Simulation summary

Compound, Symmetry, Theory, Result
SrAu2Ge2, I4/mmm, DFT (PBE), net moment 0.00 μB/atom
ThCeN3H (11-20), P3m1, r2SCAN+rVV10, surface energy 1.33 J/m2